{"compound": "monoclinic mercury platinum oxide HgPtO2", "space_group": "C2/m, #12", "method": "r²SCAN+D4", "DOS effective mass of electrons m_de [mₑ]": 1.74, "smallest splitting between the lowest and next conduction bands near the conduction band minimum [eV]": 2.76, "m*_e along the lightest axis [mₑ]": 0.78, "electron effective mass in the heaviest direction [mₑ]": 1.47, "energy of the next band above the CBM at the same k-point, relative to the CBM [eV]": 3.02, "m*_DOS,h [mₑ]": 6.29}
{"compound": "thiospinel Ti2CuS4", "method": "DFT (r2SCAN)", "density [g/cm3]": 3.84, "decomposition energy ΔE_d (compound minus competing phases) [meV/atom]": -35, "E_coh per atom [eV/atom]": 4.94, "total DOS at the Fermi energy [per eV per atom]": 0.46}
{"compound": "GaGeTe", "space_group": "R-3m", "method": "r²SCAN+rVV10", "decomposition energy ΔE_d (compound minus competing phases) [meV/atom]": -1}
{"compound": "tetragonal lithium ruthenium arsenide LiRuAs", "space_group": "P4/nmm, #129", "method": "phonons alone in PBEsol, at 300 K", "electron mean free path at 300 K [nm]": 10.2}
{"compound": "HfCrB4", "space_group": "Cmmm", "method": "DFT (PBE)", "volume per atom [A^3/atom]": 8.9}
{"compound": "cubic intermetallic RuBe", "space_group": "Pm-3m, #221", "method": "DFT (PBE)", "net magnetization [Bohr magnetons per atom]": 0.00}
{"compound": "hexagonal NOF3", "space_group": "P63mc, #186", "method": "a learned potential, harmonic, on a structure that the potential relaxed and DFT didn't", "lowest zone-center optical phonon frequency (MLIP, imaginary shown as negative) [1/cm]": 41, "MLIP highest zone-center phonon frequency without the non-analytical correction [1/cm]": 1761, "minimum phonon frequency over cell-doubling q-points with a machine-learned interatomic potential (negative values denote imaginary frequencies) [1/cm]": 12, "maximum phonon frequency (machine-learning potential) [1/cm]": 1806}
{"compound": "La2In2Te", "space_group": "P63/mmc", "method": "r²SCAN+rVV10", "formation energy [eV/atom]": -1.14}
{"compound": "monoclinic BeLiBN2", "space_group": "Cm, #8", "method": "hybrid DFT (HSE06)", "calculated E_g [eV]": 4.28}
{"compound": "hexagonal intermetallic SrAu2", "space_group": "P6/mmm, #191", "method": "r²SCAN+rVV10, for the best-conducting or the mean polarisation", "lowest plasmon energy for the most conductive or the average polarisation [eV]": 2.87}
{"compound": "TlPbSeCl", "space_group": "P4/nmm", "method": "r²SCAN+rVV10", "formation energy [eV/atom]": -0.91}
{"compound": "rhombohedral scandium tin iodide Sc2SnI2", "space_group": "R-3m, #166", "method": "r²SCAN+rVV10", "net magnetization [Bohr magnetons per atom]": 0.00}
{"compound": "trigonal lanthanum aluminum silicide LaAl2Si2", "space_group": "P-3m1, #164", "method": "DFT (PBEsol)", "bulk resistivity at room temperature [micro-ohm cm]": 19.1}
{"compound": "MgCuGa", "space_group": "P4/nmm", "method": "DFT (r2SCAN)", "volume per atom [A^3/atom]": 16.6}
{"compound": "tetragonal titanium tantalum germanide TiTa2Ge2", "space_group": "P4/mbm, #127", "method": "DFT (r2SCAN)", "volume per atom [A^3/atom]": 16.2}
{"compound": "rhombohedral indium bromide InBr3", "space_group": "R-3c, #167", "method": "r²SCAN+rVV10", "formation energy [eV/atom]": -0.93, "expt.": "InBr3 (C2/m): formation enthalpy = -98.2 kcal/mol (298 K)"}